[PET-OMat-S (machine-learned potential)] cubic Cu5O8 (F-43m) (remark: without LO-TO splitting): highest optical phonon frequency at Γ = 557 cm^-1
[BLYP+D3] triclinic C28H24N2O4Se4 (P-1) (remark: doubtful): hole conductivity effective mass (directional harmonic mean) = 5.491 m_e
[DFT-r2SCAN] orthorhombic ordered ZnS0.25Se0.75 (Pmn2_1): ΔH_f = -0.87 eV per atom
[DFT-PBEsol] rhombohedral Ti2Ag5 (R-3m): ΔH_f = 0.01 eV per atom
[optPBE-vdW] trigonal GaAl2Bi3 (P3m1): C44 = 15.71 GPa, Poisson's ratio from the Hill-averaged bulk and shear moduli = 0.265, longitudinal sound velocity v_l (polycrystalline) = 3.219 km s⁻¹, isotropic aggregate V_S = 1.820 km s⁻¹, Debye temperature from elastic constants = 186.6 K
[DFT-r2SCAN] trigonal MgZn5S3Te3 (P3m1): conduction-band effective mass = 0.18 m_e
[rVV10] monoclinic HfTaTeSSe2 (Pm), -1.2% biaxial strain in the (001) plane: cell volume per atom = 24.2 Å³/atom
[vdW-DF-C09] cubic CoIr3 (Pm-3m), -2.4% biaxial strain in the (001) plane: cell volume per atom = 12.9 Å³/atom